rhombohedral AlTm3S6 [R-3] / hybrid DFT (HSE06) (remark: 4f levels left out) / calculated minimum direct energy gap: 3.62 eV
hexagonal In2ZnIr [P63/mmc] / DFT (r2SCAN) / atomic volume: 18.4 Å³/atom
SnGe2As3 [C2/m] / optB86b-vdW / atomic volume: 24.9 Å³/atom
tetragonal ZnLa2BaS5 [I4/mcm] / DFT (PBE) / calculated minimum direct energy gap: 1.48 eV
monoclinic CrNiSiO5 [C2/c] / r2SCAN+U / net magnetization: 0.00 μB/atom
orthorhombic BeMgH4 [Cmcm] / r2SCANh / atomic volume: 8.8 Å³/atom
cubic Be3SiB2 [Pn-3m] / DFT (PBE) / volumetric mass density: 2.48 g cm⁻³ / energy relative to competing phases: 35 meV per atom / cohesive energy per atom: 4.72 eV/atom / total DOS at the Fermi energy: 0.06 per eV per atom
Hf2NiN [Cmcm] / DFT (r2SCAN) / bulk modulus K: 203 GPa